DFT results

Sr₂NiCuAs₂ (strontium nickel copper arsenide) (space group No. 187) by GGA-PBEsol → lattice constant a 4.105 Å, unit cell dimension c 8.764 Å, calculated density 5.808 g/cm³, average nearest-neighbor distance ⟨d_NN⟩ 2.647 Å
BaPbTi₂O₆ (barium lead titanium oxide) (space group No. 38), +1.6% [010] uniaxial strain by r²SCAN → lattice constant a 7.829 Å, unit-cell parameter b 5.753 Å, unit cell dimension c 5.739 Å, calculated density 6.890 g/cm³, average nearest-neighbor distance ⟨d_NN⟩ 2.027 Å, distance from oxygen to the closest atom in its first coordination shell 1.855 Å
In₄GaSb₂As₃ (space group No. 8) by r²SCAN → lattice constant a 22.76 Å, unit-cell parameter b 4.387 Å, unit cell dimension c 6.207 Å, calculated density 5.551 g/cm³, average nearest-neighbor distance ⟨d_NN⟩ 2.613 Å, angle β between the conventional lattice vectors a and c 105.7 deg
AgZnIn₂ intermetallic (space group No. 166) by r²SCAN → lattice constant a 3.287 Å, unit cell dimension c 26.46 Å, calculated density 8.106 g/cm³, average nearest-neighbor distance ⟨d_NN⟩ 2.900 Å, distance from silver to the closest atom in its first coordination shell 2.928 Å, maximum first-shell bond length around silver 3.287 Å